[hybrid DFT (HSE06)] Cu4PbGeS4Se2 in Cm (remark: doubtful: it includes the strain energy of another functional's geometry): energy of formation = -0.33 eV/atom
[MS0] hexagonal MgIrGe (magnesium iridium germanide) in P-62m, hexagonal (remark: doubtful: it includes the strain energy of another functional's geometry): energy of formation = -0.44 eV/atom
[optB88-vdW] rhombohedral CaTlSCl in R3m, rhombohedral: energy of formation = -1.89 eV/atom
[rSCAN] Hf3Zr3CoAlIn in P-6 (remark: doubtful: it includes the strain energy of another functional's geometry): energy of formation = -0.29 eV/atom
[DFT (r2SCAN)] orthorhombic TlFeBr4 (thallium iron bromide) in Pnna, orthorhombic (remark: not the ground state): energy of formation = -0.97 eV/atom
[vdW-DF-C09] monoclinic ordered CdSiP0.5As1.5 in C2, monoclinic: energy of formation = -0.10 eV/atom
[DFT (r2SCAN)] orthorhombic Hf3CP in Cmcm, orthorhombic: energy of formation = -1.16 eV/atom
[DFT-PBEsol] Cd3Hg3S4Se2 in P1: energy of formation = -0.42 eV/atom
[DFT (r2SCAN)] Zr8NO2 in P-3m1: energy of formation = -1.40 eV/atom
[DFT-PBEsol] tetragonal intermetallic Y5CuGa4 in P4/mmm, tetragonal: energy of formation = -0.55 eV/atom
[DFT (r2SCAN)] Ge5SiC in Imm2: energy of formation = 0.32 eV/atom
[r²SCAN+D3(BJ)-ATM] Cs2RhF4Cl2 in I4/mmm: energy of formation = -2.17 eV/atom
[DFT (r2SCAN)] BaAuSn3 in I4mm: energy of formation = -0.56 eV/atom
[DFT-PBEsol] Sn3CdTe4 in Cmmm: energy of formation = -0.27 eV/atom
[DFT (r2SCAN)] orthorhombic intermetallic Co3Rh2NiAl6 in Immm, orthorhombic (remark: doubtful: it includes the strain energy of another functional's geometry): energy of formation = -0.75 eV/atom
[PET-OMAD-S (machine-learned potential)] orthorhombic Ti15In6BiAs2 (titanium indium bismuth arsenide) in Fmmm, orthorhombic: energy of formation = -0.30 eV/atom
[optB88-vdW] tetragonal Bi2VSbO8 in I-4, tetragonal (remark: doubtful: it includes the strain energy of another functional's geometry): energy of formation = -1.85 eV/atom
[DFT (r2SCAN)] rhombohedral intermetallic Y4Ru2Ag in R-3m, rhombohedral: energy of formation = -0.32 eV/atom
[DFT-PBEsol] tetragonal intermetallic MnFe2Al3 in P4/mmm, tetragonal: energy of formation = -0.31 eV/atom
[DFT (r2SCAN)] CsNpCuS3 in Cmcm (remark: doubtful: it includes the strain energy of another functional's geometry): energy of formation = -1.57 eV/atom
[DFT (r2SCAN)] monoclinic CuWO4 (copper tungsten oxide) in P21/c, monoclinic (remark: not the ground state): energy of formation = -1.70 eV/atom; vs lab value: CuWO4 (P-1): formation enthalpy -1105 kJ/mol (298 K)
[DFT-PBEsol] Ag2B2SSe3 in C2: energy of formation = -0.12 eV/atom
[SevenNet-l3i5 (machine-learned potential)] Mg4HfAg5 in P4/mmm: energy of formation = -0.18 eV/atom
[DFT (LDA)] NiV2S4 in C2/m (remark: doubtful: it includes the strain energy of another functional's geometry): energy of formation = -1.06 eV/atom